Calculated properties

an N vacancy near the interface of Al2SiO5 on GaN(0001), 1.5 Å into the GaN from interface 1, the Ga face, (0001), of GaN against Al2SiO5, at a site bonded to 4 Ga by HSE06 (remark: one site in one model; a metastable level; the defect moves or rebonds away from this site; includes a wider rearrangement of the stack; not converged with the cell's size; this method missed its lab check; includes rebonding) => vertical trap level above E_V of GaN, charge state +2 → +1 3.48 eV, energy gained by relaxing the defect in charge state +1 from the geometry of charge state +2 1.40 eV, vertical trap level above E_V of GaN, charge state +1 → +2 0.00 eV, energy gained by relaxing the defect in charge state +2 from the geometry of charge state +1 2.08 eV, ΔQ (+2/+1) 20.7 amu^½ Å
monoclinic HfO₂(-111) with a hydroxylated surface of 2.3 μ1-OH and 2.3 bridging OH per nm², in which 3.1 OH per nm² were replaced by Br, recoil ejection of HfBr from the surface, Hf at z_top − 2.05 Å (z_top = highest atom), HfBr kicked as one unit along the outward normal with its shared ligands, bonded to the surface via 5 Hf-O, 1 Hf-Br and 1 Br-Hf, A = 1.31 nm², T = 0 K, 23.82 eV recoil, single trajectory, fragment = kicked atoms + ligands that went with them − any that came off by r2SCAN molecular dynamics => normal kinetic energy of the departing fragment at 13.3 fs 21.93 eV, normal kinetic energy of the departing fragment at 25.3 fs 18.94 eV, normal kinetic energy of the departing fragment at 38.8 fs 15.64 eV, normal kinetic energy of the departing fragment at 55.3 fs 12.17 eV, normal kinetic energy of the departing fragment at 73.3 fs 8.68 eV, normal kinetic energy of the departing fragment at 94.3 fs 5.06 eV
Zn in place of one Si atom 4.6 Å below the Si/Ti-terminated C54-TiSi2(131) surface, axes a < b < c by BEEF-vdW on rescaled rev-vdW-DF2 geometries (remark: the same calculation in rev-vdW-DF2 missed its lab check on pure metals) => Zn-for-Si substitution energy vs. solid zinc and silicon 1.14 eV
amorphous HfO₂ film on amorphous In₃GaZn₂O₈, Hf atom (bonded to 7 O at 2.03 to 2.22 Å; 2.1 Å from the defect's centre; 6.1 Å into the amorphous HfO2 from the other interface) at an O vacancy (charge +2; 4.4 Å into the amorphous HfO2 from the interface) in a stack by HSE06 ΔSCF (remark: atoms' shifts narrowly missed their lab check; one small model of the interface; includes a wider rearrangement of the stack; atoms move off their sites; the defect has rebonded away from its first site; the frozen core made Hf's shifts 21% too large in test molecules) => E_B − ⟨E_B⟩ for Hf 4f (average taken inside the amorphous HfO₂ without the defect) 0.26 eV
a Ga dangling bond (backed by three N) with added Cl near the interface of SiO2 on GaN(1-100), 0.6 Å into the GaN from interface 1 by HSE06 (remark: one site in one model; the site was built around H, so may be tight; a lower structure may be missing; not checked against measurements) => dissociation energy for release of a free Cl atom, defect charge q = +1 in both initial and final states 0.27 eV, dissociation energy for release of a free Cl atom, defect charge q = 0 in both initial and final states 2.91 eV, Cl removal energy referenced to the free atom at E_F = (E_c + E_v)/2 of GaN (positive if bound) 1.66 eV, BE w.r.t. free Cl atom (positive = bound, E_F at GaN CB edge) 2.91 eV
NaCl-type GaN with 12.5% Mg and 12.5% Ge substitution on the cation sublattice, zero external stress, random alloy modelled by one Ga₃₆Mg₆Ge₆N₄₈ SQS by HSE06 on r2SCAN+rVV10 geometries (remark: the same calculation in r2SCAN+rVV10 missed its lab check) => energy above the wurtzite phase 764.7 meV per formula unit
4H-silicon carbide, Hg substitutional on Si, 4H polytype, charge -1, spin 1/2, on the hexagonal site of Si, about C1 symmetry, nucleus: C with 4 Si at 1.88 to 1.89 Å, 2.87 Å from the atom with the most spin by HSE06 => ¹³C isotropic hyperfine parameter a_iso 13.3 MHz, dipolar ¹³C hyperfine coupling constant T (A∥ = a_iso + 2T) 7.97 MHz, Voronoi atomic spin population ρ 0.068 electrons, PAW-sphere s spin population of the atom 0.003 electrons, net p-electron spin within the atom's projector augmented-wave sphere 0.043 electrons
bare Mo(110), band of the umbrella of CH3 bonded to N (mixed with the antisymmetric deformation of CH3 bonded to Mo and Si; 2 modes per cell) at the reacting site after the step SiMe3(NMe2) → SiMe3* + NMe2*, 1.1 nm² cell by PBEsol (remark: such values missed their lab check in r2SCAN+rVV10; the product may have lower forms) => ω_harm (intensity-weighted mean) 1375 cm⁻¹
the reaction SiI2OCH(CH3)2* → SiIOCH(CH3)2* + I* on Si/Ti-terminated Ti5Si3(0001) by r2SCAN+rVV10//rev-vdW-DF2 (remark: not checked against measurements; run without spin, with rev-vdW-DF2's change with spin added; the program warned about an electronic state) => energy change of the surface reaction, each species adsorbed on its own -1.41 eV
bare GaAs(110), reaction NH3 → NH2* + H* (dissociative adsorption), 1.35 nm² cell by r2SCAN+rVV10 => zero-point vibrational contribution to the activation energy out of the adsorbed precursor state -0.23 eV, difference in zero-point energy between the transition state and the separated reactants -0.11 eV, ZPE contribution to the adsorption energy of the precursor state before reaction 0.12 eV, zero-point energy correction to the reaction energy from the separated reactants to the product -0.06 eV
reaction CoCp2(g) + 10/3 SiH2Cl2(g) → CoSi2(s) + 2/3 CpH(g) + 4/3 SiHCl3(g) + 10/3 C2H2(g) + H2(g) + 8/3 HCl(g) by ωB97M-V with measured sublimation enthalpies and rev-vdW-DF2's formation energy of the solid (remark: this method missed its lab check) => heat of reaction at 298 K (ΔH) 5.93 eV
ZrSiO4 (I41/amd), La on Zr's site next to interstitial H, in its lowest form at each charge by HSE06 (remark: not checked against measurements) => formation energy change ΔE_form of the defect in charge state 0 for a -1.5% hydrostatic change in cell volume 405 meV, formation energy change ΔE_form of the defect in charge state 0 for a +1.5% hydrostatic change in cell volume -397 meV, strain-induced shift in formation energy under -2% in-plane biaxial strain on (001), charge state q = 0 801 meV, strain-induced shift in formation energy under +2% in-plane biaxial strain on (001), charge state q = 0 -709 meV, strain-induced shift in formation energy for the lowest-energy defect orientation, uniaxial stress along [100], -1% strain, q = 0 150 meV, strain-induced shift in formation energy for the lowest-energy defect orientation, uniaxial stress along [100], +1% strain, q = 0 -214 meV